Computed values

| compound | space group | theory | excess enthalpy over a mechanical mixture of Cm Mg3ZnSe4 and Cm Mg3ZnS4 [meV per atom] |
|---|---|---|---|
| Mg3ZnSe2S2 | Cm, No. 8 | DFT-r2SCAN | 9.409 |